Calculated properties

Task: estimate the PBE result for IrV$_{3}$O$_{6}$ (space group R3m) (-3% (0001) biaxial strain).
Answer: ε$_{⊥}$ (normal to the (0001) plane) 7.148 %